{"compound": "Ge2SeTe", "space_group": "R3m, No. 160", "method": "GGA-PBEsol", "wavenumber of the lowest-lying optical phonon at the Brillouin zone centre (negative if imaginary) [1/cm]": 68.04}
{"compound": "MoW8", "space_group": "I4/mmm, No. 139", "method": "GGA-PBEsol", "wavenumber of the lowest-lying optical phonon at the Brillouin zone centre (negative if imaginary) [1/cm]": 124.0}